Calculated properties

1. PbZnSSe in P3m1: PET-MAD-S 1.6 (machine-learned potential) lowest optical phonon at the zone centre (negative if imaginary) 25.55 cm⁻¹
2. NdAuAl<sub>4</sub>Ge<sub>2</sub> in R-3m, +2% biaxial strain in the (10-10) plane, other dimensions held: DFT-PBE (remark: doubtful) density of states within about 0.2 eV of the Fermi level 0.579 states/eV per atom
3. PdAuSn<sub>8</sub> in C222: PET-MAD-S 1.6 (machine-learned potential) (remark: without LO-TO splitting) top optical phonon 141 cm⁻¹
4. TiGeO<sub>4</sub> in Pnc2: LAK calculated band gap 2.96 eV
5. lithium gallium oxide (LiGaO<sub>2</sub>) in P4/mmm, -1.6% uniaxial strain along [001]: LAK mean electron mass 0.23 electron masses
6. Ba2MnVSb4 in I-4m2: DFT-PBEsol (remark: not the ground state) calculated band gap 0.00 eV
7. cubic niobium monocarbide: WC+SOC density of states within about 0.2 eV of the Fermi level 0.365 states/eV per atom, mean Fermi velocity 8.021 10⁵ m/s
8. indium monotelluride (InTe), ultrathin sheet: HSEsol electron affinity 3.61 eV
9. Li<sub>2</sub>ZrWO<sub>6</sub> in P4/m: r2SCAN+rVV10 shear modulus (Hill average) 88.84 GPa, Young's modulus (Hill average) 222.8 GPa, elastic constant C11 229.2 GPa, elastic constant C12 118.3 GPa, elastic constant C13 53.81 GPa
10. Na<sub>2</sub>Ba<sub>2</sub>H<sub>3</sub>F<sub>3</sub> in P-4m2, at 12 GPa: mBJ calculated band gap 5.40 eV
11. Hg<sub>3</sub>S<sub>2</sub>Se in P3m1: DFT (LDA) (remark: doubtful) elastic constant C44 13.07 GPa, Poisson's ratio (Hill average) 0.393, longitudinal speed of sound in a polycrystal 3.214 km/s, transverse speed of sound in a polycrystal 1.352 km/s, elastic Debye temperature 154.1 K
12. ordered Na<sub>0.75</sub>Rb<sub>0.25</sub>F in Imma, Imma order with 50% unlike pairs: SevenNet-0 (machine-learned potential) volume 16.5 Å³ per atom